Calculated properties

crystal & method & remark & volumetric mass density of the gate dielectric [g/cc] & ε$_{inf}$ (insulator) \\
\hline
a-Mg$_{0.7}$Ba$_{0.3}$O on GaN & r²SCAN & a learned potential made the glass & 3.943 & 3.156 \\
a-HfMgO$_3$ on ML WSe$_2$ & r²SCAN & a learned potential made the glass; this method failed its lab check & 6.857 & 3.622 \\
a-Sr$_{0.6}$Hf$_{0.4}$O$_{1.4}$ on 4H-SiC & r²SCAN & a learned potential made the glass & 6.041 & 3.359 \\
amorphous Ga2Hf2O7 on Si3Ge & r²SCAN & a learned potential made the glass; this method failed its lab check & 7.171 & 3.766 \\
amorphous Mg0.9Ge0.1O0.67N0.29 on 4H-SiC & r²SCAN & a learned potential made the glass & 3.071 & 3.488 \\
a-Be$_2$Nd$_2$O$_5$ on GaN & r²SCAN & a learned potential made the glass & 5.635 & 3.719 \\
a-Al$_2$Si$_2$O$_7$ on GaN & r²SCAN & a learned potential made the glass & 2.375 & 2.264 \\
a-Mg$_{0.7}$Zr$_{0.3}$O$_{1.3}$ on GaN & r²SCAN & a learned potential made the glass & 3.918 & 3.462 \\